| Compound | Space group | Case | Functional | Remark | Ionization potential [eV] |
|---|---|---|---|---|---|
| Sr₂MnO₃Cl (100) surface | P4/nmm, No. 129 | 7.7 Å thick layer | r2SCAN | - | 3.72 |
| SbSe₂ | C2/m, No. 12 | freestanding sheet, 2-layer | rMGGAC | - | 5.44 |
| magnesium yttrium fluoride MgY₂F₈ | C2/m, No. 12 | (001) surface plane, 4.3 Å thick layer | TASK | - | 9.86 |
| Tl₂PdClBr₃ (010) surface | Amm2, No. 38 | 10.1 Å thick layer | HSE06 | - | 5.96 |
| CrCdO₆I (11-20) surface | P312, No. 149 | 10.2 Å thick layer | r2SCAN+rVV10 | not the ground state | 6.11 |
| calcium titanium fluoride CaTiF₆ | Fm-3m, No. 225 | (110) surface plane, 11.6 Å thick layer | SCAN | - | 9.19 |
| lead tin sulfide Pb₂SnS₃ | - | (100)-cut slab, parent-cubic {110} orientation, with a thickness of about 8 Å | LDA+U | - | 4.77 |
| AuGaS2 | R-3m | (11-20) surface, 7.2 Å film | r2SCAN+D3(BJ) | - | 6.27 |
| ZrMoSe4 | Cm | sheet, 1 layer | rVV10 | - | 5.89 |
| ZnInAsSe (11-20) surface | R3m, No. 160 | 12.5 Å thick layer | r2SCAN+SOC | - | 5.42 |
| Cs₂ReFBr₅ (100) surface | I4mm, No. 107 | 14.9 Å thick layer | r2SCAN | not the ground state | 5.90 |
| CeTeCl (001) surface | P4/nmm, No. 129 | 8.1 Å thick layer | HISS | - | 6.66 |
| InSeF | C2/m, No. 12 | freestanding sheet, 2-layer | HSE06+D3 | - | 6.71 |
| Sc4GaN5 | Immm | (001) surface, 7.8 Å film | PBEsol | - | 3.17 |
| Mg2CdHgSe4 | P3m1 | (11-20) surface, 10.7 Å film | HSE06 | - | 6.18 |
| SnGeSe₂ | P2₁/c, No. 14 | freestanding sheet, 2-layer | r2SCAN | - | 4.82 |
| lithium copper oxide Li₅CuO₄ | - | (100)-cut slab, thickness: approx. 10 Å, indexing: ordered cell, substitution: Na for outermost Li | PBEsol | - | 2.23 |
| sodium zirconium chloride Na₂ZrCl₆ | R-3, No. 148 | freestanding sheet, 1-layer-thick film | MS-PBEl | - | 8.35 |
| Cu₂SiSe₃ (100) surface | Cmc2₁, No. 36 | 11.5 Å thick layer | r2SCAN+D4 | - | 4.96 |
| In₅Cl₃I₂ (010) surface | C2/m, No. 12 | 7.2 Å thick layer | EV93 | doubtful: the cell's symmetry or starting geometry may have kept it from a lower structure | 4.77 |
| cesium silver gallium chloride Cs₂AgGaCl₆ | Fm-3m, No. 225 | (110) surface plane, 14.3 Å thick layer | PBEsol | - | 6.39 |
| Sn3Ge2Si | Cm | (010) surface, 8.6 Å film, hydrogen-capped | mBEEF | - | 5.05 |
| magnesium lead bromide MgPbBr₄ | P2/m, No. 10 | freestanding sheet, 2-layer | HSE06+D3 | - | 7.22 |
| alpha-PbO₂ (010) surface | Pbcn, No. 60 | 8.9 Å thick layer | PBEsol | - | 7.33 |